Simulation summary

compound  case  theory  remark  mean Bader charge of the interlayer's Si atoms [e]  shortest Si-Cu distance [Å]
fcc Cu(111)/Cu(111) interface with 12 × 10¹⁴ Si atoms/cm² between the two sides  bottom to top, close-packed rows parallel, leads twinned  r2SCAN  an idealized interface; a lower structure may exist  0.08  2.45